Calculated properties

* YPd12In3 [P4/mmm]: r²SCAN CIELAB lightness 84, a* coordinate in CIELAB color space -5, b* value 7, CIELAB chroma C* 9
* In2Ba3Si2 [Immm]: r²SCAN (remark: metallic, and in good metals electrons carry most of the heat) bulk-to-shear modulus ratio 1.62, longitudinal acoustic velocity 3.66 km/s, transverse speed of sound 2.13 km/s, Debye-averaged speed of sound 2.36 km/s, θ_Debye 217 K, amorphous limit of the lattice thermal conductivity 0.42 W/(m K)